DFT results

Formula & Symmetry & Case & Method & Remark & Result \\
\hline
gallium mononitride (GaN) & - & Ga-site Bi, charge +2, no free-carrier scattering, 1e20 defects/cm³ & r2SCAN + T-matrix and Boltzmann transport & this method missed its lab check on dopants that give free carriers; the defect's scattering is probably a little low & mean defect scattering rate of 1 THz phonons 0.26 ns⁻¹; mean defect scattering rate of 1.5 THz phonons 1.9 ns⁻¹; mean defect scattering rate of 2 THz phonons 10 ns⁻¹; mean defect scattering rate of 3 THz phonons 230 ns⁻¹; mean defect scattering rate of 4 THz phonons 62 ns⁻¹; mean defect scattering rate of 6 THz phonons 53 ns⁻¹ \\
dicobalt hexacarbonyl tert-butylacetylene adsorbed on Ge(100)-(2×1), with one Cl on each dimer atom & - & coverage 0.78 per nm², intact & HSE06-D3//r2SCAN+rVV10 & not checked against measurements & E$_{ads}$ (negative for stable adsorption) -0.67 eV \\
beta-trisilicon tetranitride & - & defect pair of Si-site B and N-site C, on the N site with 3 Si neighbours at a mean 1.73 Å, net spin 0 μB at charge 0 and 1 μB at charge -1 & HSE06 & - & mass-weighted atomic displacement between the relaxed 0 and -1 charge states 3.32 amu^½ Å; largest shift in atomic position between the relaxed 0 and -1 charge states 0.56 Å \\
2H-WSe2 & P63/mmc & Nb on W's site next to interstitial H, 2H polytype, at the measured lattice, charge 0, C2v symmetry, local vibrational mode: the 2nd highest of 4 & HSE06 & - & harmonic vibrational frequency 1369 1/cm \\
polar orthorhombic (Pca21) ZrO2 with Al on 6.25% of the cation sites, Si on 3.12% of the cation sites and compensating vacancies on 1.56% of the O sites & - & stress-free, one quasi-random Zr29Al2SiO63 cell, uniform polarization reversal with oxygen crossing the cation planes, through Pbcm & HSE06 on r2SCAN+rVV10 geometries & not checked against measurements; the polar phase is strongly distorted & energy barrier for polarization reversal 167.3 meV per formula unit \\
hydroxylated anatase TiO2(001), with 4.7 terminal OH per nm² & - & C atom (bonded to 2 H, C and Si) of intact adsorbed Si(nPr)Cl3, coverage 0.78 per nm² & r2SCAN ΔSCF on r2SCAN+rVV10 geometries & its lab check passed, but had no case like this; the real surface's full reconstruction is left out & C 1s core ionization energy (relative to the vacuum level of the surface with no adsorbate, calibrated using one experimental peak) 289.47 eV \\
interstitial hydrogen in amorphous indium silicon zinc oxide (In:Si:Zn = 3:1:2) & - & charge 0, with H bonded to Zn at 1.64 Å, Zn at 1.77 Å, and 2.30 Å from the nearest O & r2SCAN & a learned potential made the glass & q$_{Bader}$(H) -0.28 e \\
SiClI3 adsorbed on Mo/Si-terminated tetragonal MoSi2(110) & - & - & detailed balance with unit sticking on rev-vdW-DF2 & this method missed its lab check on binding energies & log10(k$_{des}$/s⁻¹) at 200 °C -15.4; log10(k$_{des}$/s⁻¹) at 300 °C -9.7; log10(k$_{des}$/s⁻¹) at 400 °C -5.8 \\
bilayer of WSiGeN4 (N-Si-N-W-N-Ge-N from the bottom) on MoSi2N4 in AbBcBbA BcCaCcB stacking & - & sites lettered from the bottom, anions in capitals, strained to a common lattice & rev-vdW-DF2 & not checked against measurements & absolute VBM position (referenced to the vacuum above) -5.822 eV; energy of the conduction band bottom with the top-side vacuum level set to zero -4.342 eV \\
reaction CuI* + H* → Cu* + HI* on Al-terminated θ-CuAl2(001) precovered with 19.2 H per nm² & - & 1.46 nm² cell & rev-vdW-DF2 & this method missed its lab check on clean surfaces' barriers; the layer rearranges into a higher form than its reference, and a lower one may exist; the path's real top is probably higher; only an estimate, as no saddle converged; the clean surface's value is doubtful & change in transition-state energy from the clean surface, with both energies relative to the gas -0.20 eV \\
amorphous SiO$_{2}$ surface model (OH coverage = 4.1 nm⁻²) & - & band of the symmetric C-H stretch of CH3 bonded to C (the lower in wavenumber of 2 such; one mode per cell) at the reacting site before the step (O)2Hf(NEtMe)2* + H2O → (O)2Hf(NEtMe)(OH)* + HNEtMe (earlier: Hf(NEtMe)4 binds at O-H and loses NEtMe as HNEtMe, then the grafted group loses NEtMe as HNEtMe to another O-H), 1.5 nm² cell & PBEsol & such values missed their lab check in r2SCAN+rVV10; one small patch, and a learned potential made the glass & harmonic frequency 2921 1/cm \\
the reaction CH3CH(CH3)CH3* → CH3CH(CH2)CH3* + H* on Al/Cu-terminated η2-CuAl(001) (axes b < c < a) & - & - & rev-vdW-DF2 & this method missed its lab check & barrier height from the adsorbed reactant to the transition state 1.42 eV; transition-state energy relative to the gas-phase reactant 1.02 eV \\
aluminium nitride (AlN) & - & defect pair of N-site C and Al-site Ga, charge +1, spin 1, about C1 symmetry, nucleus: Al with 3 N at 1.85 to 1.89 Å and 1 C at 1.98 Å, 1.98 Å from the atom with the most spin & PBEsol on HSE06 geometries & - & ²⁷Al nuclear quadrupole coupling constant (NQCC) -3.92 MHz; ∫(ρ↑ − ρ↓) dV over the atom's Voronoi cell 0.018 electrons \\
gas-phase reaction HfI3 → HfI2 + I & - & - & optB88-vdW//PBE0-D3(BJ) & not checked against measurements & enthalpy change for the reaction at 298 K 352.2 kJ/mol \\
Al(C$_{2}$H$_{5}$)$_{3}$ adsorbate on gamma-TiAl(110) (Al termination) precovered with Cl at 8.8 nm⁻² & - & 1.37 nm² cell & rev-vdW-DF2 & the surface itself rearranges; the layer rearranges into a lower form than its reference; an adsorbed state may be short-lived; the search may have missed a lower arrangement of the layer; may include a further rebuilding of the surface; the layer is metastable & net Bader charge of the adsorbate 0.02 e; ΔΦ$_{ads}$ 0.10 eV; highest harmonic vibrational frequency of the adsorbate 2987 1/cm \\
Ge$_{4}$SeS$_{3}$ & P-1, no. 2 & Se-site Br, an ordered alloy, with the pure elements as reservoirs & r2SCAN+rVV10 with HSE06 band edges & not checked against measurements & formation energy with the Fermi level at midgap 0.43 eV; favored charge state for the Fermi level at the gap center 1 e \\